{"compound": "TaZn3", "space_group": "P6_3/mmc", "system": "(0001) facet, 6.7 Å thick film", "method": "DFT (LDA)", "average DOS within approximately ±0.2 eV of the Fermi level [states/eV per atom]": 0.959}
{"compound": "Au4In3SbO8", "space_group": "R-3m", "method": "DFT (r2SCAN)", "CBM effective mass [m0]": 1.06}
{"compound": "SnGeSb4Te8", "space_group": "C2/m", "method": "r2SCAN+rVV10", "volume per atom [Å³ per atom]": 31.9}
{"compound": "δ-tungsten carbide", "system": "Mg at the W position (Mg_W), Mg doping level: 6.25%", "method": "rev-vdW-DF2", "average DOS within approximately ±0.4 eV of the Fermi level [states/eV per atom]": 0.296}
{"compound": "CoWP2", "space_group": "P6_3/mmc", "system": "(11-20) facet, 8.2 Å thick film", "method": "HSEsol", "computed band gap [eV]": 0.00}
{"compound": "wurtzite aluminum arsenide", "experiment": "AlAs (F-43m): longitudinal speed of sound 5.7 km/s (approximate, derived from GaAs/AlAs superlattice line frequencies with elastic model, along growth axis, Raman folded acoustic phonons); AlAs (cubic, F-43m): Debye temperature 417 K (300 K); AlAs (zincblende, F-43m): Poisson's ratio 0.26", "method": "DFT-PBEsol", "elastic stiffness coefficient c33 [GPa]": 147.1, "elastic stiffness coefficient c44 [GPa]": 31.05, "Poisson's ratio (Voigt–Reuss–Hill average)": 0.276, "isotropic aggregate VP [km s⁻¹]": 5.764, "aggregate shear-wave velocity VS [km s⁻¹]": 3.208, "ΘD (elastic) [K]": 374.8}
{"compound": "y-yttrium disilicate", "system": "Lu at the Y position (Lu_Y), 1 out of 8", "method": "MACE-MPA-0+D3(BJ) (machine-learned potential)", "energy of substitution [eV]": -0.20}
{"compound": "CoCu3Al2", "space_group": "C2/m", "method": "EAM (force field)", "volume per atom [Å³ per atom]": 13.4}
{"compound": "ZnReF6", "space_group": "R-3", "system": "O at the F position (O_F), O doping level: 4.17%", "method": "hybrid DFT (HSE06)", "computed maximum gap around the Fermi energy [eV]": 2.682, "computed gap between the highest occupied and lowest unoccupied levels [eV]": 2.682, "total spin magnetic moment of the cell [μB]": 9, "largest atomic spin magnetic moment [μB]": 1.815}
{"compound": "RbSe", "space_group": "P31m", "system": "Cs substituting for Rb (site 1 of 2), 1 in 18", "method": "DFT (r2SCAN)", "a-axis lattice constant [Å]": 9.388, "c-axis lattice parameter [Å]": 6.248, "doped-site bond distance d_avg, averaged over the 6 nearest neighbours [Å]": 3.559, "volumetric strain based on volume per atom [%]": 0.849}
{"compound": "BaMgS2", "system": "(001) film, about 9 Å thick (on the ordered crystal's own axes), with Pb for the outermost Ba", "method": "DFT (LDA)", "EA [eV]": 4.17}
{"compound": "Pt4CuSn", "space_group": "C2/m", "system": "(1 0 0) facet, 6.6 Å thick film", "method": "r2SCAN+D3(BJ)", "average DOS within approximately ±0.2 eV of the Fermi level [states/eV per atom]": 0.686}
{"compound": "Ru2RhCo2Al5", "space_group": "P1", "method": "r2SCAN+rVV10", "average DOS within approximately ±0.4 eV of the Fermi level [states/eV per atom]": 0.404}
{"compound": "Mn2VCr3W2O16", "space_group": "Imm2", "method": "DFT (r2SCAN)", "remark": "not the ground state", "formation energy from the elements [eV per atom]": -2.31}
{"compound": "LaRhAgGa2", "space_group": "P4/nmm", "method": "DFT (r2SCAN)", "volume per atom [Å³ per atom]": 20.0}
{"compound": "ZrMnP", "space_group": "Pnma", "system": "(0 1 0) facet, 5.4 Å thick film", "method": "DFT-PBEsol", "work function φ [eV]": 4.06}